{"formula": "Cu₂CdGeSe₃S", "sg": "Cm", "xc": "r²SCAN+rVV10 with independent particles and HSE06's gap", "polarization anisotropy of the absorption onset [eV]": 0.06, "electronic contribution to the relative permittivity at the independent-particle level": 8.87, "photovoltaic efficiency limit for an absorber thickness of 500 nm [%]": 30.9, "α(589 nm) [per μm]": 10.92}